Calculations on Bi$_{4}$CaSr (Pm) with r2SCAN+rVV10 yield an absorption of a small sphere in water (400 to 700 nm) of 20 μm²/μm³ and an absorption of a small sphere in water (700 to 1350 nm) of 4.7 μm²/μm³. Calculations on La12Rh6In (Im-3) with DFT (r2SCAN) yield an absorption of a small sphere in water (400 to 700 nm) of 18 μm²/μm³ and an absorption of a small sphere in water (700 to 1350 nm) of 4.7 μm²/μm³.